Simulation summary

amorphous In-Ga mixed oxide with a molar In-to-Ga ratio of 2:1, O atom (of those within 4 Å) whose 1s level changes most at interstitial H (charge -1) by r²SCAN ΔSCF (remark: not checked against measurements; a learned potential made the glass; without the cell's charged background, about 0.2 eV higher per unit of positive charge; some sites include a lasting rearrangement of the glass; most sites probably have a lower form) → average O 1s binding energy shift of 8 sites with respect to the O average in the defect-free film -0.41 eV, minimum ΔEB(O 1s) over 8 sites, referenced to the mean for O in the defect-free film -0.88 eV, highest of 8 site-resolved oxygen 1s binding-energy shifts, with the oxygen mean in the defect-free film taken as zero 0.08 eV
gas-phase reaction GaMe2(vinyl) → GaHMe2 + C2H2 by transition-state theory on PBE0-D3(BJ) (remark: not checked against measurements) → log10 of the HPL rate constant k∞ in s⁻¹ at 200 °C -11.3, log10 of the HPL rate constant k∞ in s⁻¹ at 300 °C -7.0, log10 of the HPL rate constant k∞ in s⁻¹ at 400 °C -4.0
gas-phase dissociative electron attachment e⁻ + ZrCp2Cl → ZrCpCl + Cp⁻ by PBE0-D3(BJ)//ωB97X-D3(BJ) (remark: not checked against measurements) → thermodynamic threshold (T = 0 K) 2.68 eV
loss of OH from SnF(OH) to give SnF in the gas phase by PBE0-D3(BJ)//ωB97X-D3(BJ) (remark: not checked against measurements) → energy required to break the bond at T = 0 K 4.00 eV
O-substituted wurtzite Al0.83Sc0.17N (anion-site fraction 6.25%) with compensating cation vacancies (cation-site fraction 2.08%), stress-free, one quasi-random Al39Sc8N45O3 cell by r²SCAN+rVV10 (remark: this method missed its lab check) → ordinary component of the high-frequency dielectric tensor, E ⊥ c 4.47, high-frequency dielectric constant parallel to the c axis 4.72
GaSb (F-43m), 90° Shockley partial, Burgers vector 1/6⟨112⟩, line along ⟨110⟩, glide plane (111), core structure: glide set, with the double-period reconstruction, dipole array with cores 21 Å apart by HSE06 on r²SCAN geometries (remark: not checked against measurements) → total energy per unit length of dislocation line, E_core + Eel + ESF, Ga/Sb core average 0.430 eV/Å
4H-SiC, carbon divacancy (V_C–V_C), 4H polytype, charge -1, spin 1/2, on the quasi-cubic site of C and the quasi-cubic site of C, about C1 symmetry, nucleus: Si with 4 C at 1.88 to 1.89 Å, 3.05 Å from the atom with the most spin by DD-PBE0 on HSE06 geometries → ∫(ρ↑ − ρ↓) dV over the atom's Voronoi cell 0.018 electrons
orthorhombic Ga1 Ni1 Y1 (Pnma), r2SCAN structure, axes b < a < c by LAK + Boltzmann transport with a constant mean free path (remark: the same calculation in r2SCAN missed its lab check) → Hall carrier concentration nH at 295 K (from the magnitude of the mean RH) 2.00 ×10²² cm⁻³, carrier Hall mobility normalised to a mean free path of 1 nm at 295 K 1.96 cm² V⁻¹ s⁻¹
amorphous oxide with a metal composition of In:Ga:Zn = 1:4:1, Ga atom (bonded to 5 O at 1.85 to 2.04 Å), defect-free, quenched sample 1 by HSE06 on r²SCAN geometries (remark: such values missed their lab check; a learned potential made the glass) → ⁷¹Ga NMR quadrupolar coupling parameter C_Q -20.5 MHz
hexagonal Cd1 S1 (P63mc), shear displacement of 1/3[-1-123] across the (11-22) slip plane, between atomic planes 1.34 Å apart by r2SCAN (remark: not checked against measurements) → unstable stacking-fault energy, relaxed only along the normal 957 mJ/m², normalised shear displacement at the peak of the γ-line, out-of-plane relaxation only 0.75, τ_max (relaxed only along the normal) 8.33 GPa
antipolar Pbca phase of Hf0.5Zr0.5O2 with 6.25% Ge substitution on the cation sublattice, clamped to the polar phase's (111) plane at -1% biaxial strain, in its own lowest orientation, one quasi-random Hf15Zr15Ge2O64 cell by LDA (remark: not checked against measurements) → short lattice constant of the pseudocubic cell 4.950 Å, intermediate axis length of the pseudocubic unit cell 4.987 Å, maximum pseudocubic lattice parameter 5.169 Å
otherwise H-passivated Si(001)-(2×1) surface, band of the antisymmetric B-H stretch of BH2 bonded to two Si (one mode per cell) at the reacting site after the step B2H6(g) → BH3* + BH3(g) (at the two atoms of one dimer (bare Si and bare Si)), 2.4 nm² cell by rev-vdW-DF2 (remark: the product may have lower forms) → mean length of the bonds involved in the stretch 1.206 Å
m-ZrO2, Cu on the Zr site (Cu_Zr), charge +1, spin 1, about C1 symmetry, nucleus: Cu with 4 O at 1.80 to 1.84 Å, part of the defect, 1.84 Å from the atom with the most spin by HSE06 (remark: a lower, rearranged state exists) → ∫(ρ↑ − ρ↓) dV over the atom's Voronoi cell 0.005 electrons, s contribution to the site's PAW-sphere spin magnetisation -0.004 electrons, l = 1 component of the spin population in the atom's PAW sphere -0.004 electrons, d-orbital spin population in the atom's PAW sphere 0.014 electrons
the gas-phase dissociation GeCl2(OEt)⁻ → GeCl(OEt)⁻ + Cl by ωB97M-V//ωB97X-D3(BJ) (remark: not checked against measurements) → dissociation energy at 0 K 4.58 eV
the gas-phase oxidative addition Pt(CH3)2 + HCl → PtH(CH3)2Cl by PBE0-D3(BJ)//ωB97X-D3(BJ) (remark: the same calculation in ωB97M-V missed its lab check on transition metals' reaction enthalpies) → 298 K reaction enthalpy -96.8 kJ mol⁻¹
dissociative electron ionisation of an isolated IrClBr molecule into IrBr⁺, atomic chlorine and 2 outgoing electrons by PBE0-D3(BJ)//ωB97X-D3(BJ) (remark: not checked against measurements) → thermodynamic threshold (T = 0 K) 12.78 eV